With optB88-vdW on rev-vdW-DF2 geometries, we obtain for an ordered monolayer of the phosphonic acid C6H2F5O3P (R-PO(OH)2 → RPO3H* + ½ H2, R = pentafluorophenyl) on pristine (111) facet of Al (molecules packed at 4.15 per nm², 2 to a cell) (remark: not checked against measurements; a thicker slab binds a little more weakly) a monolayer formation energy per molecule from the uncoated substrate and the vapor (negative values favorable) of -3.18 eV. Calculations on an ordered monolayer of the thiol C7H8S (R-SH → RS* + H*, R = benzyl, H* on a surface anion) on pristine (10-10) surface of wurtzite ZnO (molecules packed at 3.98 per nm², 2 to a cell) with optB88-vdW on rev-vdW-DF2 geometries (remark: not checked against measurements) yield a monolayer formation energy per molecule from the uncoated substrate and the vapor (negative values favorable) of -2.44 eV. Calculations on an ordered monolayer of the thiol C11H22S (R-SH → RS* + ½ H2, R = undec-10-enyl) on pristine (111) facet of Au (molecules packed at 3.92 per nm², 2 to a cell) with rev-vdW-DF2 (remark: not checked against measurements; without the metal adatoms that real thiolates bind; without the herringbone reconstruction) yield a monolayer formation energy per molecule from the uncoated substrate and the vapor (negative values favorable) of -1.38 eV and a monolayer formation energy per unit area from the uncoated surface and the gas (negative if favourable) of -5.4 eV/nm². With r2SCAN+rVV10 on rev-vdW-DF2 geometries, we obtain for an ordered monolayer of the carboxylic acid C11H5F17O2 (R-COOH → RCOO* + H*, R = 1H,1H,2H,2H-perfluorodecyl, H* on a surface anion) on uncovered (110) surface of TiO<sub>2</sub> with the rutile structure (molecules packed at 2.09 per nm², 2 to a cell) (remark: not checked against measurements; sensitive to the slab's thickness) a monolayer formation energy per molecule from the uncoated substrate and the vapor (negative values favorable) of -2.85 eV. Calculations on an ordered monolayer of the alcohol C12H26O (R-OH → RO* + ½ H2, R = dodecyl) on pristine (110) facet of Ta (molecules packed at 3.72 per nm², 2 to a cell) with BEEF-vdW on rev-vdW-DF2 geometries (remark: not checked against measurements) yield a monolayer formation energy per molecule from the uncoated substrate and the vapor (negative values favorable) of -2.62 eV and a substrate work function before coating of 5.02 eV. Calculations on an ordered monolayer of the alcohol C12H26O (R-OH → RO* + H*, R = dodecyl, H* on a surface anion) on bare tetragonal SrTiO3(001), SrO-ended (molecules packed at 3.3 per nm², 1 to a cell) with r2SCAN+rVV10 on rev-vdW-DF2 geometries (remark: not checked against measurements) yield a monolayer formation energy per molecule from the uncoated substrate and the vapor (negative values favorable) of -2.34 eV. Calculations on an ordered monolayer of the amine C18H39N (R-NH2 → RNH2*, R = octadecyl) on pristine (111) facet of Rh (molecules packed at 4.02 per nm², 1 to a cell) with r2SCAN+rVV10 on rev-vdW-DF2 geometries (remark: not checked against measurements) yield a monolayer formation energy per molecule from the uncoated substrate and the vapor (negative values favorable) of -2.81 eV and a substrate work function before coating of 5.24 eV. Calculations on an ordered monolayer of the thiol C18H38S (R-SH → RS* + ½ H2, R = octadecyl) on pristine (0001) facet of Ti (molecules packed at 4.49 per nm², 1 to a cell) with optB88-vdW on rev-vdW-DF2 geometries (remark: not checked against measurements; r2SCAN+rVV10's magnetism here may be an artefact; without spin, though the layer may be magnetic) yield a monolayer formation energy per molecule from the uncoated substrate and the vapor (negative values favorable) of -4.82 eV. With rev-vdW-DF2, we obtain for an ordered monolayer of the sulfonic acid C10H5F17O3S (R-SO3H → RSO3* + ½ H2, R = 1H,1H,2H,2H-perfluorodecyl) on pristine (111) facet of Ag (molecules packed at 2.32 per nm², 1 to a cell) (remark: not checked against measurements) a monolayer formation energy per molecule from the uncoated substrate and the vapor (negative values favorable) of -1.37 eV, a monolayer formation energy per unit area from the uncoated surface and the gas (negative if favourable) of -3.2 eV/nm² and a substrate work function before coating of 4.78 eV. With r2SCAN+rVV10 on rev-vdW-DF2 geometries, we obtain for an ordered monolayer of the sulfonic acid C6H6O3S (R-SO3H → RSO3* + H*, R = phenyl, H* on a surface anion) on uncovered (110) surface of SnO<sub>2</sub> with the rutile structure (molecules packed at 4.66 per nm², 2 to a cell) (remark: not checked against measurements; sensitive to the slab's thickness; not every molecule is bonded to the surface) a monolayer formation energy per molecule from the uncoated substrate and the vapor (negative values favorable) of -2.55 eV. Calculations on an ordered monolayer of the carboxylic acid C3H6O2 (R-COOH → RCOO* + ½ H2, R = ethyl) on pristine (111) facet of Pt (molecules packed at 4.28 per nm², 2 to a cell) with optB88-vdW on rev-vdW-DF2 geometries (remark: not checked against measurements) yield a monolayer formation energy per molecule from the uncoated substrate and the vapor (negative values favorable) of -0.56 eV. Calculations on an ordered monolayer of the carboxylic acid C19H38O2 (R-COOH → RCOO* + H*, R = octadecyl, H* on a surface anion) on adsorbate-free hexagonal-phase La<sub>2</sub>O<sub>3</sub>(0001) (molecules packed at 2.99 per nm², 2 to a cell) with BEEF-vdW on rev-vdW-DF2 geometries (remark: not checked against measurements; includes a rearrangement of the surface) yield a monolayer formation energy per molecule from the uncoated substrate and the vapor (negative values favorable) of -2.71 eV.